Simulation summary

With r²SCAN with semicore states, we obtain for an O atom (bonded to 3 Ga at 1.90 to 1.92 Å) in non-crystalline In-Ga oxide of metal composition In:Ga = 1:5 (pristine, quenched model 5) (remark: such values missed their lab check; a learned potential made the glass) a nuclear quadrupole coupling constant C_Q of ¹⁷O of 5.28 MHz.
Calculations on an O atom (bonded to 2 Ga and 1 Zn; 3.88 Å from the defect) at an O vacancy (charge +2; the missing O was bonded to 2 In and 1 Zn; nearest metals In at 1.7 Å, In at 2.4 Å, Zn at 2.8 Å, Ga at 3.1 Å and Zn at 3.5 Å) in amorphous In-Ga-Zn oxide (In:Ga:Zn = 2:1:2) with DFT (r2SCAN) (remark: such values missed their lab check; a learned potential made the glass) yield a nuclear quadrupole coupling constant C_Q of ¹⁷O of 4.00 MHz and an EFG asymmetry parameter η of 0.03.
Calculations on an O atom (bonded to 2 In and 1 Ga; to 2 In and 2 Ga without the defect; 2.13 Å from the defect) at an O vacancy holding one H (charge +1; as H on metal; the missing O was bonded to 1 In, 1 Ga and 2 Zn; nearest metals Zn at 1.9 Å, Zn at 2.0 Å, Ga at 2.1 Å, In at 2.4 Å and In at 3.3 Å) in amorphous In-Ga-Zn oxide (In:Ga:Zn = 2:3:1) with LAK on r²SCAN geometries (remark: such values missed their lab check; a learned potential made the glass; the sign means little, as η is near 1) yield a nuclear quadrupole coupling constant C_Q of ¹⁷O of -3.64 MHz.
With LAK on r²SCAN geometries, we obtain for an O atom (bonded to 1 Ga and 3 Zn at 1.91 to 2.09 Å) in non-crystalline Ga-Zn oxide of metal composition Ga:Zn = 1:2 (pristine, quenched model 3) (remark: such values missed their lab check; a learned potential made the glass) a nuclear quadrupole coupling constant C_Q of ¹⁷O of -3.74 MHz.
Calculations on an O atom (bonded to 3 In and 1 Zn; 2.75 Å from the defect) at an O vacancy with one H 3.8 Å away (charge -1; as H on metal; the missing O was bonded to 3 In and 1 Zn; the metals nearest to the vacant site are Zn at 1.8 Å, In at 1.8 Å, In at 2.2 Å, Zn at 2.9 Å and In at 3.2 Å) in non-crystalline In-Zn oxide of metal composition In:Zn = 2:1 with HSE06 on r²SCAN geometries (remark: such values missed their lab check; a learned potential made the glass; it may ionize in a larger cell; metals trap two of the electrons, and in HSE06 such forms are almost never as stable as charge +1) yield a nuclear quadrupole coupling constant C_Q of ¹⁷O of -1.92 MHz.
With HSE06 on r²SCAN geometries, we obtain for an O atom (bonded to 2 Ga and 1 Zn; 3.68 Å from the defect) at interstitial H (charge -1; as a hydroxyl; nearest metals Zn at 2.4 Å, Ga at 2.4 Å, Ga at 2.4 Å, Zn at 2.5 Å and Ga at 2.6 Å) in non-crystalline Ga-Zn oxide of metal composition Ga:Zn = 2:1 (remark: such values missed their lab check; a learned potential made the glass; metals trap two of the electrons; includes a lasting rearrangement of the glass) a nuclear quadrupole coupling constant C_Q of ¹⁷O of 5.96 MHz.
Calculations on an O atom (bonded to 2 In and 1 Ga at 1.91 to 2.09 Å) in amorphous oxide with a metal composition of In:Ga:Zn = 3:2:1 (pristine, quenched model 6) with r²SCAN with semicore states (remark: such values missed their lab check; a learned potential made the glass) yield a nuclear quadrupole coupling constant C_Q of ¹⁷O of 5.72 MHz.
Calculations on an O atom (bonded to 4 In; 3.03 Å from the defect) at interstitial H (charge -1; as a hydroxyl; nearest metals Ga at 2.4 Å, In at 2.5 Å, In at 2.6 Å, In at 2.6 Å and In at 2.9 Å) in non-crystalline In-Ga oxide of metal composition In:Ga = 2:1 with LAK on r²SCAN geometries (remark: such values missed their lab check; a learned potential made the glass; it may ionize in a larger cell; metals trap two of the electrons, and in HSE06 such forms are almost never as stable as charge +1) yield a nuclear quadrupole coupling constant C_Q of ¹⁷O of 1.61 MHz.
With DFT (r2SCAN), we obtain for an O atom (bonded to 2 In and 1 Zn; 3.61 Å from the defect) at an O vacancy (charge +2; the missing O was bonded to 2 Ga and 1 Zn; nearest metals Zn at 2.1 Å, Ga at 2.4 Å, Zn at 2.9 Å, Ga at 2.9 Å and In at 3.1 Å) in am-InGaZnO4 (remark: such values missed their lab check; a learned potential made the glass) a nuclear quadrupole coupling constant C_Q of ¹⁷O of 3.89 MHz and an EFG asymmetry parameter η of 0.55.
With HSE06 on r²SCAN geometries, we obtain for an O atom (bonded to 1 In and 2 Zn; 3.42 Å from the defect) at an O vacancy holding two H (charge 0; as two H on metals; the missing O was bonded to 2 In and 2 Zn; nearest metals In at 2.1 Å, Zn at 2.2 Å, Zn at 2.4 Å, In at 2.8 Å and Zn at 3.0 Å) in amorphous In-Zn oxide (In:Zn = 1:2) (remark: such values missed their lab check; a learned potential made the glass; includes a lasting rearrangement of the glass) a nuclear quadrupole coupling constant C_Q of ¹⁷O of 5.00 MHz.
Calculations on an O atom (bonded to 1 In and 2 Ga; 3.40 Å from the defect) at an O vacancy (charge +2; the missing O was bonded to 2 Ga and 1 Zn; nearest metals Ga at 1.6 Å, Ga at 2.4 Å, Zn at 2.7 Å, Ga at 3.0 Å and Ga at 3.5 Å) in amorphous oxide with a metal composition of In:Ga:Zn = 1:4:1 with DFT (r2SCAN) (remark: such values missed their lab check; a learned potential made the glass; includes a lasting rearrangement of the glass) yield a nuclear quadrupole coupling constant C_Q of ¹⁷O of 3.04 MHz and an EFG asymmetry parameter η of 0.37.
Calculations on an O atom (bonded to 2 In and 2 Zn; 1.72 Å from the defect) at interstitial H (charge -1; as a hydroxyl; nearest metals In at 2.3 Å, Zn at 2.5 Å, In at 2.5 Å, In at 2.7 Å and Zn at 3.0 Å) in amorphous oxide with a metal composition of In:Ga:Zn = 5:1:3 with LAK on r²SCAN geometries (remark: such values missed their lab check; a learned potential made the glass; metals trap two of the electrons, and in HSE06 such forms are almost never as stable as charge +1; includes a lasting rearrangement of the glass) yield a nuclear quadrupole coupling constant C_Q of ¹⁷O of 2.71 MHz.